a F3HMgRb2(100) slab in Immm (4.0 Å thick layer) was studied in SevenNet-0 (machine-learned potential), where its surface energy γ equals 0.27 J/m2.
Within GGA-PBEsol, an As2Hg(10-11) slab in P-3m1 (5.6 Å thick layer) is found to have a surface energy γ of 0.39 J/m2.